Simulation summary

We ran HSE06 on CsV3F9 [#191] and found that its calculated band gap is 0.00 eV. We ran HSE06 on K2(PF6)F2 [#12] and found that its calculated band gap is 4.37 eV. We ran HSE06 on NaTlCeCl6 [#163] and found that its calculated band gap is 2.06 eV. When Na2CeNpBr8 [#2] is calculated with HSE06, the calculated band gap is 3.36 eV. When PtV3O9 [#15] is calculated with HSE06, the calculated band gap is 0.00 eV. We ran HSE06 on Cs2MnP4O12 [#14] and found that its calculated band gap is 5.71 eV. We ran r²SCAN+U on CsFe(CO3)2 [#148] and found that its calculated band gap is 2.40 eV. We ran HSE06 on C22H26Cd2N8O18 [#2] and found that its calculated band gap is 3.63 eV. We ran HSE06 on Zn3(HPO4)(SeO3)2·H2O [P-1] and found that its calculated band gap is 6.16 eV. When AlZr4N3 [#194] is calculated with HSE06, the calculated band gap is 0.00 eV. We ran HSE06 on Sc6SiSe3S2 [#12] and found that its calculated band gap is 0.00 eV. When C26H20N2O2S4 [P-1] is calculated with HSE06, the calculated band gap is 1.34 eV.